Calculated properties

SevenNet-0 (machine-learned potential) gives alpha-gallium oxide (-1.2% (10-10) biaxial strain) a ΔE vs. the undeformed cell of 2.905 meV per atom and a mean biaxial stress (tension positive) of -3.897 GPa.
MACE-MPA-0 (machine-learned potential) gives Ba₂CuO₃ (space group Immm) (+1.5% (001) biaxial strain, out-of-plane dimension fixed) a ΔE vs. the undeformed cell of 4.059 meV per atom and a mean biaxial stress (tension positive) of 2.383 GPa.
r²SCAN predicts that In₄As₃Sb (space group R3m) (-1.5% (0001) biaxial strain, out-of-plane dimension fixed) has a ΔE vs. the undeformed cell of 5.631 meV per atom and a mean biaxial stress (tension positive) of -2.065 GPa.
rigid-ion Morse (force field) predicts that scheelite zirconium germanate (+4.5% (001) biaxial strain, out-of-plane dimension fixed) has a ΔE vs. the undeformed cell of 79.58 meV per atom and a mean biaxial stress (tension positive) of 23.68 GPa.